Simulation summary

compound & case & functional & remark & core-level C 1s binding-energy shift (relative to C bonded to 3 H and O in gaseous SiMe3(OMe)) [eV] & initial-state part of the C 1s shift (relative to C bonded to 3 H and O in gaseous SiMe3(OMe)) [eV] & final-state (screening) part of the C 1s shift (relative to C bonded to 3 H and O in gaseous SiMe3(OMe)) [eV] \\
\hline
α-cristobalite SiO2(101) with 4.9 single silanols per nm² & C atom (in a molecule with no bond to the surface; bonded to 3 H and O) of intact adsorbed SiMe3(OMe), coverage 0.61 per nm² & r2SCAN ΔSCF on r2SCAN+rVV10 geometries & not checked against measurements & -0.07 & 0.67 & -0.74 \\